GaNaCs₂Br₆ (Fm3̄m)
functional: r2SCAN
volume per atom: 32.9 A^3/atom

CdAuCs₂I (P4/nmm)
functional: HSE06
volume per atom: 49.0 A^3/atom